When Tl3Pb2UTe6 (C2/m, monoclinic) is calculated with r2SCAN+rVV10, the per-atom electron population of the occupied Tl(6s) states is 1.9, the occupied Tl 6s band centre relative to the VBM is -4.59 eV, the per-atom electron population of the occupied Tl(6p) states is 1.1, the per-atom electron population of the occupied Pb(6s) states is 1.9, the occupied Pb 6s band centre relative to the VBM is -7.26 eV and the per-atom electron population of the occupied Pb(6p) states is 1.8.
When SbPO4 (antimony(III) phosphate) (Pnma, orthorhombic) is calculated with r2SCAN+rVV10, the per-atom electron population of the occupied O(2p) states is 5.0 and the occupied O 2p band centre relative to the VBM is -3.67 eV.
When Tl2Zr(BO3)2 (R-3m) is calculated with r2SCAN+rVV10, the per-atom electron population of the occupied Tl(6s) states is 1.8, the occupied Tl 6s band centre relative to the VBM is -2.75 eV, the per-atom electron population of the occupied Tl(6p) states is 0.6, the occupied Tl 6p band centre relative to the VBM is -3.09 eV, the per-atom electron population of the occupied Zr(4d) states is 1.8 and the occupied Zr 4d band centre relative to the VBM is -4.09 eV.
When Ca2Zn4InAl3 (P-4m2, tetragonal) is calculated with r²SCAN, the per-atom electron population of the occupied Zn(3d) states is 9.9, the occupied Zn 3d band center relative to the Fermi level is -7.56 eV, the per-atom electron population of the occupied In(5s) states is 1.3, the occupied In 5s band center relative to the Fermi level is -5.93 eV, the per-atom electron population of the occupied In(5p) states is 2.9 and the occupied In 5p band center relative to the Fermi level is -3.06 eV.